Computed values

La<sub>2</sub>Ir<sub>3</sub>RhSi<sub>4</sub> (C222, no. 21)
functional: DFT-PBEsol
DOS near E<sub>F</sub> (about ±0.4 eV): 0.425 states/eV per atom

La2FeIn8 (P4/mmm), Ni substituting for Fe, 1 in 4
functional: DFT-r2SCAN
remark: not the ground state; doubtful
total magnetic moment per cell: 7.522 μ_B

LaPd<sub>4</sub>Sn<sub>6</sub> (I-42m, no. 121)
functional: DFT-HSE06
remark: doubtful: it includes the strain energy of another functional's geometry
ΔE<sub>f</sub>: -0.62 eV/atom

Sc<sub>2</sub>Pt<sub>4</sub>AlSi (Amm2, no. 38), (010) face, 8.8 Å thick
functional: DFT-PBEsol
DOS near E<sub>F</sub> (about ±0.2 eV): 0.437 states/eV per atom